First-principles data

Q: What does HSE06 give for the iron–nitrogen complex (Fe_{Ga}–N_{i}) in wurtzite GaN (space group #186) (charge +2, spin 2, about C1 symmetry, nucleus: Ga with 4 N at 1.93 to 1.96 Å, 3.18 Å from the atom with the most spin) (remark: may be spin-contaminated; the isotropic part lacks core polarization)?
A: The principal value of A(⁶⁹Ga) closest to zero is 6.03 MHz, the intermediate-magnitude principal value of the ⁶⁹Ga hyperfine tensor is 6.69 MHz and the largest-magnitude principal value of the ⁶⁹Ga hyperfine tensor is 10.2 MHz.